DFT results

Formula  Space group  System  Theory  Remark  Result
one antimony atom on an unsupported 1H-WS2 monolayer with two neighbouring columns of sulfur removed  -  -  r²SCAN+rVV10  this method missed its lab check  binding energy (at its deepest site, against the free atom, positive if bound) 3.15 eV; energy relative to the free atom (at the transition state for passing through) 0.60 eV; energy relative to bulk Sb (at its deepest site) -0.35 eV; energy relative to bulk Sb (at the transition state for passing through) 3.39 eV; energy relative to an adatom on the pristine sheet (at its deepest site) -2.91 eV; energy relative to an adatom on the pristine sheet (at the transition state for passing through) 0.84 eV
single Au atom on free-standing monolayer 1H-MoS2 with one S of the top layer substituted by O  -  -  r²SCAN+rVV10  this method missed its lab check  binding energy (at its deepest site, against the free atom, positive if bound) 1.04 eV; energy relative to the free atom (at the transition state for passing through) 4.77 eV; energy relative to bulk Au (at its deepest site) 2.78 eV; energy relative to bulk Au (at the transition state for passing through) 8.58 eV; energy relative to an adatom on the pristine sheet (at its deepest site) 0.00 eV; energy relative to an adatom on the pristine sheet (at the transition state for passing through) 5.81 eV
single Ag atom on suspended single-layer 1H-MoSe2 with one V_Se in the top face  -  -  rev-vdW-DF2 on r²SCAN+rVV10 geometries  the same calculation in r2SCAN+rVV10 missed its lab check  binding energy (at its deepest site, against the free atom, positive if bound) 2.36 eV; energy relative to the free atom (at the transition state for passing through) 2.42 eV; energy relative to an adatom on the pristine sheet (at its deepest site) -1.66 eV; energy relative to an adatom on the pristine sheet (at the transition state for passing through) 3.12 eV
one sodium atom on an unsupported 1H-MoSe2 monolayer with two neighbouring columns of selenium removed  -  -  RPBE on r²SCAN+rVV10 geometries  the same calculation in r2SCAN+rVV10 missed its lab check  binding energy (at its deepest site, against the free atom, positive if bound) 2.12 eV; energy relative to the free atom (at the transition state for passing through) 0.14 eV; energy relative to an adatom on the pristine sheet (at its deepest site) -1.57 eV; energy relative to an adatom on the pristine sheet (at the transition state for passing through) 0.69 eV
one Pd atom on free-standing pristine monolayer h-BN, at 6% biaxial tension  -  -  r²SCAN+rVV10  this method missed its lab check  binding energy (at its deepest site, against the free atom, positive if bound) 1.62 eV; energy relative to the free atom (at the transition state for passing through) 2.34 eV; energy relative to bulk Pd (at its deepest site) 2.82 eV; energy relative to bulk Pd (at the transition state for passing through) 6.78 eV
Cu  Fm-3m  F-P pair (F on Cu's site and P on Cu's site), 108-site supercell, 3.05 Å apart, on lattice sites 2.53 Å apart, sharing no host neighbours  r2SCAN  this method missed its lab check on indium's pairs in Cu and Ag  binding energy (positive if they attract) 0.313 eV
one Ag atom on a perfect, vacancy-free 1T-HfS2 ML sheet (freestanding)  -  -  r²SCAN+rVV10  this method missed its lab check  binding energy (at its deepest site, against the free atom, positive if bound) 1.46 eV; energy relative to bulk Ag (at its deepest site) 1.71 eV
one Cr atom on a free-standing 1H-MoS2 sheet with a MoS3 vacancy complex cut from the top side, three S neighbours of the missing Mo being absent  -  -  r²SCAN+rVV10  this method missed its lab check  binding energy (at its deepest site, against the free atom, positive if bound) 4.55 eV; energy relative to the free atom (at the transition state for passing through) -4.37 eV; energy relative to bulk Cr (at its deepest site) -0.80 eV; energy relative to bulk Cr (at the transition state for passing through) -0.62 eV; energy relative to an adatom on the pristine sheet (at its deepest site) -3.18 eV; energy relative to an adatom on the pristine sheet (at the transition state for passing through) -2.99 eV
one Ga atom on suspended single-layer 1T-SnS2 with a closest-spaced pair of V_S, one per face  -  -  rev-vdW-DF2 on r²SCAN+rVV10 geometries  the same calculation in r2SCAN+rVV10 missed its lab check  binding energy (at its deepest site, against the free atom, positive if bound) 2.28 eV; energy relative to an adatom on the pristine sheet (at its deepest site) 0.14 eV
one Ni atom on suspended graphene with a C mono-vacancy under 2% tensile biaxial strain  -  -  r²SCAN+rVV10  this method missed its lab check  binding energy (at its deepest site, against the free atom, positive if bound) 7.06 eV; energy relative to the free atom (at the transition state for passing through) -5.51 eV; energy relative to bulk Ni (at its deepest site) -2.21 eV; energy relative to bulk Ni (at the transition state for passing through) -0.66 eV; energy relative to an adatom on the pristine sheet (at its deepest site) -5.63 eV; energy relative to an adatom on the pristine sheet (at the transition state for passing through) -4.08 eV
single Co atom on freestanding pristine monolayer TaS2 in the 1H phase  -  -  RPBE on rev-vdW-DF2 geometries  the same calculation in r2SCAN+rVV10 missed its lab check  binding energy (at its deepest site, against the free atom, positive if bound) 3.48 eV; energy relative to the free atom (at the transition state for passing through) -1.11 eV
one Mo atom on a suspended graphene membrane with two adjacent carbon atoms missing  -  -  HSE06+rVV10 on r²SCAN+rVV10 geometries  the same calculation in r2SCAN+rVV10 missed its lab check  binding energy (at its deepest site, against the free atom, positive if bound) 6.85 eV; energy relative to the free atom (at the transition state for passing through) -5.26 eV; energy relative to an adatom on the pristine sheet (at its deepest site) -6.58 eV; energy relative to an adatom on the pristine sheet (at the transition state for passing through) -4.99 eV
Rh single atom on defective free-standing 1H-MoTe2 monolayer with one missing Mo atom  -  -  rev-vdW-DF2 on r²SCAN+rVV10 geometries  the same calculation in r2SCAN+rVV10 missed its lab check  binding energy (at its deepest site, against the free atom, positive if bound) 8.62 eV; energy relative to the free atom (at the transition state for passing through) -4.55 eV; energy relative to an adatom on the pristine sheet (at its deepest site) -5.24 eV; energy relative to an adatom on the pristine sheet (at the transition state for passing through) -1.17 eV
one molybdenum atom on a suspended hexagonal BN single layer with a four-atom nanopore centred on a missing B site, its three neighbours also missing  -  -  RPBE on r²SCAN+rVV10 geometries  the same calculation in r2SCAN+rVV10 missed its lab check  binding energy (at its deepest site, against the free atom, positive if bound) 2.03 eV; energy relative to an adatom on the pristine sheet (at its deepest site) -2.16 eV
one Zr atom on a perfect, vacancy-free 1T-TiS2 ML sheet (freestanding)  -  -  r²SCAN+rVV10  this method missed its lab check  binding energy (at its deepest site, against the free atom, positive if bound) 6.38 eV; energy relative to the free atom (at the transition state for passing through) -4.69 eV; energy relative to bulk Zr (at its deepest site) -0.42 eV; energy relative to bulk Zr (at the transition state for passing through) 1.27 eV
one Ag adatom on free-standing monolayer 1H-MoS2 with one Mo replaced by Re  -  -  rev-vdW-DF2 on r²SCAN+rVV10 geometries  the same calculation in r2SCAN+rVV10 missed its lab check  binding energy (at its deepest site, against the free atom, positive if bound) 0.92 eV; energy relative to the free atom (at the transition state for passing through) 4.51 eV; energy relative to an adatom on the pristine sheet (at its deepest site) -0.21 eV; energy relative to an adatom on the pristine sheet (at the transition state for passing through) 5.22 eV